First-principles data

Na₂Ba₃PaS₆ (space group C2/m) was studied in r2SCAN+rVV10, where its E_hull equals 50 meV/atom, its atomization energy per atom equals 4.90 eV per atom, its ρ equals 4.37 g/cc and its formation energy with SOC equals -2.045 eV per atom.